Computed values

vdW-DF2 predicts that NiAuAl2 [R3m] has an average DOS within approximately ±0.2 eV of the Fermi level of 0.531 states/eV per atom and an average Fermi velocity of 5.414 10⁵ m/s. PBEsol gives BaAl<sub>2</sub>Si<sub>2</sub> [#164] an average DOS within approximately ±0.2 eV of the Fermi level of 0.196 states/eV per atom, a VRH shear modulus G of 33.86 GPa, a VRH Young's modulus of 85.43 GPa, a c<sub>11</sub> of 117.2 GPa, a c<sub>12</sub> of 35.20 GPa and a c<sub>13</sub> of 29.95 GPa. HSE03+SOC predicts that BaAu<sub>2</sub>Sb<sub>2</sub> [#11] has an average DOS within approximately ±0.2 eV of the Fermi level of 0.306 states/eV per atom. PBEsol gives CaCo<sub>2</sub>O<sub>6</sub> [#162] (at the lattice parameters of CaIr<sub>2</sub>O<sub>6</sub>) an average DOS within approximately ±0.2 eV of the Fermi level of 0.553 states/eV per atom, an electron spin polarization in an energy window around E<sub>F</sub> of -99.24 % and a largest on-site spin moment of 1.185 Bohr magnetons.